Simulation summary

DFT (r2SCAN) run on RbTi3Bi3Te [R-3m] finished: ratio of the middle to the lowest plasma frequency = 9.7
r2SCAN+rVV10 run on Na3N [R-3m] finished: ratio of the middle to the lowest plasma frequency = 18.7